DFT results

rhombohedral GeSi6C (R3m, no. 160); DFT-r2SCAN; density of electronic states g(E) within roughly 0.2 eV on either side of the Fermi level: 0.037 states/eV per atom
La2NiPtO6 (P21/c), (010) surface, 5.7 Å film; DFT-r2SCAN; surface energy: 1.35 J/m^2